Within HSEsol, neutral Mg(Ca) in LaMg2Ca (Fm-3m, no. 225) (32 atoms per supercell) is found to have a density of states within about 0.4 eV of the Fermi level of 0.659 states/eV per atom.
Within r²SCAN, neutral V(Bi) (next to 3 Au and 3 Cu) in Bi2Sn2Cu3Au (P3m1, no. 156) (32 atoms per supercell) is found to have a density of states within about 0.4 eV of the Fermi level of 0.395 states/eV per atom.
Within HSE12, Ni7Pt2Ca3 (R-3m, no. 166) is found to have a density of states within about 0.4 eV of the Fermi level of 0.246 states/eV per atom, a spin polarisation near the Fermi level of -17.36 % and a largest spin moment on one atom of 0.846 μB.
Pb substituting for In in Mg3Au2In (Pmc21) (1 in 4) was studied in HISS, where its density of states within about 0.4 eV of the Fermi level equals 0.235 states/eV per atom.